Simulation summary

At the PBEsol level, neutral antisite silicon on the carbon sublattice (Si<sub>C</sub>) (site 3 of 3) in CSi (C2) (supercell of 30 atoms, under carbon-rich conditions) shows a formation energy of -1.40 eV.
According to PBEsol, a neutral nitrogen vacancy (V<sub>N</sub>) (site 1 of 2) in beta-Ge<sub>3</sub>N<sub>4</sub> (P6<sub>3</sub>/m) (supercell of 28 atoms, under germanium-rich conditions) has a formation energy of 2.35 eV.
According to PBE, a neutral P interstitial in NbPS (Immm) (30-atom cell, from the pure elements) has a formation energy of 3.47 eV.
At the PBE level, a neutral tungsten vacancy (V<sub>W</sub>) in tungstenite (S<sub>2</sub>W) (P6<sub>3</sub>/mmc) (supercell of 24 atoms, under sulfur-rich conditions) (remark: doubtful: it includes the strain energy of another functional's geometry) shows a formation energy of 3.54 eV.
At the TPSS level, a neutral Ge-on-Mg antisite in MgCdGe2As4 (I-4) (32-atom cell, from the pure elements) (remark: doubtful: it includes the strain energy of another functional's geometry) shows a formation energy of 2.07 eV.
At the PBE level, neutral antisite sulfur on the tungsten sublattice (S<sub>W</sub>) in WMoS<sub>4</sub> (tungsten molybdenum sulfide) (R3m) (24-site supercell, all Δμ = 0 relative to the elemental phases) (remark: doubtful: it includes the strain energy of another functional's geometry) shows a formation energy of 6.81 eV.
At the MACE-MPA-0 (machine-learned potential) level, a neutral interstitial carbon atom (C<sub>i</sub>) in BPTa<sub>2</sub> (R-3m) (28-site supercell, all Δμ = 0 relative to the elemental phases) shows a formation energy of 2.37 eV.
At the MACE-MPA-0+D3(BJ) (machine-learned potential) level, a neutral oxygen vacancy (V<sub>O</sub>) (3-fold site) in O<sub>4</sub>SiSn (Cmmm) (24-atom supercell at +0.8% (001) epitaxial strain ({001} in tetragonal indexing), pure-element chemical potentials) shows a formation energy of 4.58 eV.
According to PBEsol, a neutral S vacancy (next to 4 Zn) in CdZnS2 (R3m) (32-atom cell, from the pure elements) (remark: doubtful) has a formation energy of 3.66 eV.
At the PBEsol level, a neutral copper vacancy (V<sub>Cu</sub>) in AgCuIn<sub>4</sub> intermetallic (I422) (24-site supercell, all Δμ = 0 relative to the elemental phases) shows a formation energy of 0.32 eV.
According to PBEsol, neutral antisite mercury on the lead sublattice (Hg<sub>Pb</sub>) in PbHgS<sub>2</sub> (lead mercury sulfide) (R3m) (28-site supercell, all Δμ = 0 relative to the elemental phases) has a formation energy of 0.78 eV.
At the SevenNet-l3i5 (machine-learned potential) level, a neutral selenium vacancy (V<sub>Se</sub>) in SSeZn<sub>2</sub> (P3m1) ((0001) biaxial strain ε = -3%, 36-atom cell, relative to the pure elements) shows a formation energy of 2.72 eV.
According to PBEsol, a neutral In vacancy in InGaAsSb (R3m) (28-atom cell, from the pure elements) has a formation energy of 2.97 eV.
At the r2SCAN level, a neutral Ta-on-Nb antisite in Ta3Nb2C5 (C2/m) (30-atom cell, from the pure elements) (remark: doubtful: it includes the strain energy of another functional's geometry) shows a formation energy of -0.03 eV.
At the rVV10 level, a neutral interstitial hydrogen atom (H<sub>i</sub>) in graphite (C) (P6<sub>3</sub>/mmc) (36-site supercell, all Δμ = 0 relative to the elemental phases) shows a formation energy of 1.51 eV.
At the PET-OMat-S (machine-learned potential) level, neutral antisite tantalum on the molybdenum sublattice (Ta<sub>Mo</sub>) in MoS<sub>2</sub>Se<sub>2</sub>Ta (P-6m2) (24-site supercell, all Δμ = 0 relative to the elemental phases) (remark: doubtful: it includes the strain energy of another functional's geometry) shows a formation energy of -0.24 eV.
According to optB88-vdW, a neutral N interstitial in NbW2CN2 (C2) (24-atom cell, from the pure elements) (remark: doubtful: it includes the strain energy of another functional's geometry) has a formation energy of 5.05 eV.
According to r2SCAN+rVV10, a neutral tin vacancy (V<sub>Sn</sub>) (site 1 of 3) in Sn<sub>3</sub>Ge<sub>5</sub> (tin germanide) (P3m1) (supercell of 32 atoms, under tin-rich conditions) (remark: doubtful: it includes the strain energy of another functional's geometry) has a formation energy of 2.95 eV.
According to PET-OMat-S (machine-learned potential), neutral antisite arsenic on the indium sublattice (As<sub>In</sub>) in AlAsInP (Pmm2) (32-site supercell, all Δμ = 0 relative to the elemental phases) has a formation energy of 1.58 eV.
According to PBEsol, a neutral oxygen vacancy (V<sub>O</sub>) (site 4 of 6) in Ba<sub>2</sub>SrTi<sub>3</sub>O<sub>9</sub> (barium strontium titanium oxide) (P4mm) (30-site supercell, all Δμ = 0 relative to the elemental phases) has a formation energy of 5.19 eV.
At the PBE level, neutral antisite indium on the aluminum sublattice (In<sub>Al</sub>) (site 1 of 2) in Sc<sub>2</sub>In<sub>3</sub>Al<sub>3</sub>N<sub>8</sub> (scandium indium aluminum nitride) (Cmm2) (32-site supercell, all Δμ = 0 relative to the elemental phases) shows a formation energy of 2.81 eV.
At the LDA level, a neutral zinc vacancy (V<sub>Zn</sub>) (site 2 of 2) in 4H-SZn (P6<sub>3</sub>mc) (supercell of 32 atoms, under zinc-rich conditions) (remark: doubtful: it includes the strain energy of another functional's geometry) shows a formation energy of 4.30 eV.
At the LDA level, a neutral Si vacancy in Ni3RuSi8 (Pm-3m) (24-atom cell, from the pure elements) (remark: doubtful: it includes the strain energy of another functional's geometry) shows a formation energy of 2.20 eV.
At the r2SCAN level, a neutral indium vacancy (V<sub>In</sub>) (site 3 of 4) in As<sub>3</sub>In<sub>4</sub>P (R3m) (32-site supercell, all Δμ = 0 relative to the elemental phases) shows a formation energy of 4.40 eV.